Simulation summary

| compound | symmetry | theory | formation energy from the elements [eV/atom] |
|---|---|---|---|
| LiCoSeCl | I212121 | r2SCAN | -0.98 |
| MgGa2Te4 | I-4 | PBE | -0.49 |